First-principles data

Within GGA-PBEsol, a film, in (110) orientation, of Mn₄FePtNi₄ (slab thickness of about 9 Å, indexed in the ordered cell, Mn atoms nearest the surface replaced with Co) is found to have a D(E) averaged from about 0.2 eV below to about 0.2 eV above E_F of 0.863 states/eV per atom, a degree of spin polarisation around E_F of -42.02 % and a maximum site-projected spin moment of 3.628 Bohr magnetons.
Within GGA-PBEsol, the (110) surface of Fe2CoAl (F-43m) (8.0 Å film) is found to have a D(E) averaged from about 0.2 eV below to about 0.2 eV above E_F of 0.903 states/eV per atom, a degree of spin polarisation around E_F of -42.92 % and a maximum site-projected spin moment of 2.565 Bohr magnetons.